Calculated properties

[DFT-PBEsol] Rh2AgSi in P4/mmm, No. 123, (110) surface, 6.1 Å film: density of electronic states g(E) within roughly 0.2 eV on either side of the Fermi level = 0.741 states/eV per atom
[HSEsol] Co2ZnSi, (110) slab, about 11 Å thick (on the ordered crystal's own axes), with Fe for the outermost Co (remark: doubtful): electron work function = 4.63 eV
[DFT (LDA)] In2Al5As7 in Cm, No. 8, neutral In_As (site 7 of 7), 42-atom cell (remark: doubtful: the moment doesn't fit the electron count, so bands are partly filled on this k-mesh): M_tot per cell = 0.500 μ_B, largest local spin magnetic moment μ_spin = 0.076 μ_B
[DFT-PBEsol] Ca3FeN3 in Cmcm, (010) surface, 9.9 Å film: electron work function = 2.09 eV
[HSE06+D3(BJ)] InGa3TeSe3 in P3m1, No. 156, Cl_Se (site 2 of 3), 1 in 12 (remark: doubtful: it includes the strain energy of another functional's geometry): substitution energy = 0.99 eV
[DFT-r2SCAN] In3NAsSb in Cm, No. 8, neutral V_N, 36-atom cell, from the pure elements: E_f = 0.24 eV
[PET-OMat-S (machine-learned potential)] La3GeN in P4/mbm: arithmetic mean of the Voigt and Reuss shear moduli = 31.26 GPa, Hill-averaged Young's modulus = 81.67 GPa, elastic modulus C11 = 110.1 GPa, elastic modulus C12 = 52.85 GPa, elastic modulus C13 = 44.88 GPa, elastic modulus C33 = 127.9 GPa
[DFT (LDA)] YRhAu2 in I-4m2, No. 119, (100) surface, 8.3 Å film (remark: doubtful: it includes the strain energy of another functional's geometry): specific surface energy = 1.83 J/m²
[r2SCAN+rVV10] CoMoAs2 in P63/mmc, No. 194, (10-10) surface, 8.9 Å film (remark: doubtful: it includes the strain energy of another functional's geometry): specific surface energy = 1.98 J/m²
[r2SCAN+rVV10] Au5Sn in R32, No. 155: density of electronic states g(E) within roughly 0.4 eV on either side of the Fermi level = 0.256 states/eV per atom
[rev-vdW-DF2] Mo4S3SeTe4 in P3m1, No. 156, Cl_Te (site 1 of 4), 1 in 12: substitution energy = -0.53 eV
[DFT-r2SCAN] HfNi2Si2 in I4/mmm, No. 139, Mn_Ni, 1 in 10: substitution energy = 1.07 eV